First-principles data

## gas-phase dissociation Mo(NtBu)Cl2⁺ → Mo(NtBu)Cl⁺ + Cl
ωB97M-V//ωB97X-D3(BJ) results
remark: not checked against measurements
0 K dissociation energy: 3.59 eV

## fragmentation of gaseous HfCl₂Br₂⁺ to HfClBr₂⁺ and a neutral Cl atom
ωB97M-V//ωB97X-D3(BJ) results
remark: not checked against measurements
0 K dissociation energy: 2.33 eV

## gas-phase dissociation P(CF3)⁺ (rearranged) → P + CF3⁺
ωB97M-V//ωB97X-D3(BJ) results
remark: not checked against measurements
0 K dissociation energy: 3.67 eV

## the gas-phase dissociation SiH2(CF3)⁺ (rearranged) → SiH2 + CF3⁺
ωB97M-V//ωB97X-D3(BJ) results
remark: not checked against measurements
0 K dissociation energy: 4.88 eV